Crystal  Symmetry  Theory  Formation energy [eV per atom]
orthorhombic Pr2Ni2Sn  Immm  r2SCAN meta-GGA  -0.5
rhombohedral CaPdF6  R-3  r2SCAN meta-GGA  -2.5
Ba5Yb8Zn4O21  I4/m  HSE06 hybrid DFT  -2.8
orthorhombic Bi(SO4)F3  P212121  HSE06+D3  -1.4